Simulation summary

Within RPBE//r²SCAN+rVV10, the reaction O-H* + O-AlEt2* → (O)2AlEt* + C2H6 (later ligand exchange; following O-H* + AlEt3 → O-AlEt2* + C2H6; the grafted Al is bonded to one O and one OH of the surface) on amorphous Ta$_2$O$_5$ with 4.7 OH groups per square nanometer (lateral cell area of 1.27 nm²) (remark: not checked against measurements; one patch of a glass that a learned potential made) is found to have an energy of reaction to the separated products of -0.82 eV, an energy of reaction to the separated products, best of the sites examined of -1.25 eV, a reaction energy, final state = products on the surface before desorption of -0.73 eV and a desorption energy of the gas-phase product of -0.09 eV.
Within r²SCAN+rVV10//rev-vdW-DF2, CH$_3$ loss from Si(CH$_3$)$_3$(OC(CH$_3$)(CHC(CH$_3$)(O)))* to give Si(CH$_3$)$_2$(OC(CH$_3$)(CHC(CH$_3$)(O)))* and CH$_3$* on Ni(111) (remark: not checked against measurements) is found to have a reaction energy at infinite separation of the adsorbed species of -0.28 eV.
The reaction In-O + HBr → In-Br + H-O of one molecule with one In-O bond in vitreous InGaZnO$_4$ (minimum over the sampled bonds of this type) was studied in rev-vdW-DF2 on r²SCAN+rVV10 geometries (remark: the same calculation in r2SCAN+rVV10 missed its lab check on reaction energies; a learned potential made the glass; the search is unsure in glasses with a metal; includes a lasting rearrangement of the glass), where its ΔE$_{rxn}$ (vs. free molecule + empty glass, negative = favourable) equals 0.08 eV.
Within RPBE//rev-vdW-DF2, CH$_3$OH(ads) → CH$_2$OH(ads) + H(ads) on Mo(321) at a N(CH$_3$)$_2$ precoverage of 3.6 nm⁻² (lateral cell area: 1.11 nm²) (remark: not checked against measurements) is found to have a reaction energy at infinite separation of the adsorbed species of 0.02 eV.
Within optB88-vdW//rev-vdW-DF2, the reaction RhCl(CO)$_2$* + Al* → Rh(CO)$_2$* + AlCl* on the Rh(100) surface (remark: this method puts whole depositions too far uphill) is found to have a reaction energy at infinite separation of the adsorbed species of -0.63 eV.
Within RPBE//r²SCAN+rVV10, the ligand transfer F* + CH3COOH → CH3COO* + HF, which hands CH3COO to a top Li atom (originally bonded to 5 F) on (100) LiF (A = 1.18 nm² per surface cell) (remark: not checked against measurements; the ligand ends on another atom) is found to have an E$_{rxn}$, isolated reactants to isolated products of 0.95 eV.
The reaction Ti-O + H2 → Ti-H + H-O of one molecule with one Ti-O bond in vitreous SrTiO$_3$ (at one 1.84 Å bond picked for a low product, with the attacked Ti bonded to 5 O, and the leaving O to 1 Ti and 4 Sr at angles of 89°, 95°, 105° and 159° to the bond) was studied in r²SCAN on r²SCAN+rVV10 geometries (remark: the same calculation in r2SCAN+rVV10 missed its lab check on reaction energies; a learned potential made the glass; other bonds change too; the search is unsure in glasses with a metal; reducing the cations instead may be far more favourable; the attacked bond doesn't fully break), where its ΔE$_{rxn}$ (vs. free molecule + empty glass, negative = favourable) equals 0.22 eV.
Within r²SCAN+rVV10, the reaction C(CH3)3* → H* + CH2C(CH3)2(g) (β-hydride elimination; the group's β H atom goes to the As atom that bore the alkyl) at the two atoms of one dimer (As-C(CH3)3 and bare As) on otherwise pristine GaAs(001)-(2×4)β2 (at a top dimer, A$_{cell}$ = 2.55 nm²) (remark: not checked against measurements; other bonds change too; the surface rearranged as it relaxed) is found to have an energy of reaction to the separated products of 1.52 eV, a reaction energy, final state = products on the surface before desorption of 1.22 eV and a desorption energy of the gas-phase product of 0.30 eV.
the reaction SiFI* → SiF* + I* on Si-terminated ZrSi2(021) (axes c < a < b) was studied in optB88-vdW//rev-vdW-DF2 (remark: not checked against measurements), where its reaction energy at infinite separation of the adsorbed species equals -0.86 eV.
Ti(CH$_3$)$_2$* → Ti(CH$_2$)(CH$_3$)* + H* on Si/Ti-terminated Ti$_5$Si$_3$(0001) was studied in r²SCAN+rVV10//rev-vdW-DF2 (remark: this method puts whole depositions too far uphill; run without spin, with rev-vdW-DF2's change with spin added; the program warned about an electronic state), where its reaction energy at infinite separation of the adsorbed species equals -0.94 eV.
The reaction Hf-O + H2O → Hf-OH + H-O of one molecule with one Hf-O bond in vitreous La$_2$Hf$_2$O$_7$ (one reaction site chosen for a low transition state: 2.03 Å bond, attacked Hf 6-fold coordinated by O, leaving O linked to 1 Hf and 3 La, making angles of 87°, 95° and 96° with the bond) was studied in r²SCAN on r²SCAN+rVV10 geometries (remark: the same calculation in r2SCAN+rVV10 missed its lab check on reaction energies; a learned potential made the glass; other bonds change too; the search is unsure in glasses with a metal; the molecule falls apart with no barrier; the attacked bond doesn't fully break; the energy may include a settling of the glass), where its ΔE$_{rxn}$ (vs. free molecule + empty glass, negative = favourable) equals -0.34 eV.
HCOOH(ads) → COOH(ads) + H(ads) on Ru(10$\bar{1}$5) at a C$_2$H$_5$ precoverage of 5.9 nm⁻² (lateral cell area: 1.35 nm²) was studied in RPBE//rev-vdW-DF2 (remark: not checked against measurements; the layer rearranges into a higher form than its reference, and a lower one may exist; the layer rearranges into a lower form than its reference; the layer has a lower arrangement that the search missed; the search may have missed a lower arrangement of the layer), where its reaction energy at infinite separation of the adsorbed species equals -0.66 eV.
the reaction SiH2N(C(CH3)(NCH3))(CH3)* → Me-amd* + SiH2* on Co/Si-terminated CoSi2(110) (Me-amd: N,N'-dimethylacetamidinate) was studied in RPBE//rev-vdW-DF2 (remark: not checked against measurements), where its reaction energy at infinite separation of the adsorbed species equals -0.48 eV.
The etch step (*Si)(*SiH)2Si• + ClF3(g) → (*Si)(*SiH)2SiF + ClF2(g) (the dangling bond taking F from ClF3) on hydrogen-terminated silicon (110) with one Si-H bond per top-layer atom (1.25 nm² slab model) was studied in r²SCAN+rVV10 (remark: not checked against measurements; other bonds change too), where its reaction energy ΔE$_r$ (free reactants to adsorbed products, desorption excluded) equals -6.27 eV.
Within r²SCAN+rVV10//rev-vdW-DF2, Si$_3$H$_8$* → SiH$_3$SiH$_2$* + SiH$_3$* on F-precovered, Si-terminated Mo$_3$Si(110) (14.8 F/nm²) (lateral cell area: 1.35 nm²) (remark: not checked against measurements; the surface itself rearranges; the layer rearranges into a lower form than its reference; it may split as it lands; the layer rearranges into a higher form than its reference, and a lower one may exist; the layer has a lower arrangement that the search missed; may include a further rebuilding of the surface) is found to have a reaction energy at infinite separation of the adsorbed species of -0.28 eV.
Within rev-vdW-DF2//r²SCAN+rVV10, the reaction O-H* + O-SiH3* → (O)2SiH2* + H2 (later ligand exchange; following O-H* + SiH3(NiPr2) → O-SiH3* + HNiPr2; the grafted Si is bonded to one O of the surface) on (101)-oriented alpha-cristobalite SiO$_2$ with a silanol number of 4.9 OH/nm2 (all single silanols) (lateral cell size 1.63 nm²) (remark: not checked against measurements) is found to have a ΔE$_{rxn}$ (to separated products) of -0.65 eV, a reaction energy excluding product desorption of -0.70 eV and an E$_{des}$ of the gas-phase product of 0.06 eV.